DFT results

Calculations on the IrF + Cl⁻ channel of DEA to gaseous IrFCl with PBE0-D3(BJ)//ωB97X-D3(BJ) (remark: not checked against measurements; includes a large, rough spin-orbit shift) yield a thermochemical reaction threshold ΔE(0 K) of 0.63 eV.

Calculations on dissociative electron attachment to gas-phase LaI3 yielding LaI2⁻ + I with B2GP-PLYP-D3(BJ)//ωB97X-D3(BJ) (remark: not checked against measurements) yield a thermochemical reaction threshold ΔE(0 K) of 2.36 eV.

With r2SCAN-D4//ωB97X-D3(BJ), we obtain for ion-pair production in the gas phase (e + SiOI2 → SiOI⁺ + I⁻ + e) (remark: not checked against measurements) a thermochemical reaction threshold ΔE(0 K) of 8.46 eV.

With PBE0-D3(BJ)//ωB97X-D3(BJ), we obtain for the gas-phase dissociative ionization e⁻ + GaH2(OSiMe3) → GaH(OSiMe3)⁺ (rearranged) + H + 2 e⁻ (remark: not checked against measurements) a thermochemical reaction threshold ΔE(0 K) of 9.95 eV.

With ωB97M-V//ωB97X-D3(BJ), we obtain for the gas-phase dissociative electron attachment e⁻ + SiMe(OH)2 → SiMe(OH)⁻ + OH (remark: not checked against measurements) a thermochemical reaction threshold ΔE(0 K) of 3.84 eV.

Calculations on the gas-phase dissociative electron attachment e⁻ + MoO2Cl(OMe) → MoOCl(OMe)⁻ + O with CCSD(T)//ωB97X-D3(BJ) (remark: not checked against measurements; some of this molecule's thresholds have a large triples correction) yield a thermochemical reaction threshold ΔE(0 K) of 4.86 eV.

Calculations on the gas-phase dissociative electron attachment e⁻ + InMe(NMe2) → In(NMe2)⁻ + CH3 with ωB97M-V//ωB97X-D3(BJ) (remark: not checked against measurements) yield a thermochemical reaction threshold ΔE(0 K) of 0.70 eV.

Calculations on the gas-phase dissociative ionization e⁻ + As(SH) → As⁺ + SH + 2 e⁻ with PBE0-D3(BJ)//ωB97X-D3(BJ) (remark: not checked against measurements; an atom's spin-orbit lowering may be too small) yield a thermochemical reaction threshold ΔE(0 K) of 12.41 eV.

Calculations on the SI + I⁻ channel of DEA to gaseous SI2 with PBE0-D3(BJ)//ωB97X-D3(BJ) (remark: not checked against measurements) yield a thermochemical reaction threshold ΔE(0 K) of -1.36 eV.

With r2SCAN-D4//ωB97X-D3(BJ), we obtain for the gas-phase dissociative electron attachment e⁻ + GeH3(NHtBu) → GeH2(NHtBu)⁻ + H (remark: not checked against measurements) a thermochemical reaction threshold ΔE(0 K) of 1.83 eV.

With PBE0-D3(BJ)//ωB97X-D3(BJ), we obtain for the gas-phase dissociative ionization e⁻ + HfOBr → HfO⁺ + Br + 2 e⁻ (remark: not checked against measurements) a thermochemical reaction threshold ΔE(0 K) of 11.50 eV.

With CCSD(T)//ωB97X-D3(BJ), we obtain for the gas-phase dissociative ionization e⁻ + InH(OEt) → InH⁺ + OEt + 2 e⁻ (remark: not checked against measurements; a structure keeps a stray imaginary mode) a thermochemical reaction threshold ΔE(0 K) of 9.87 eV.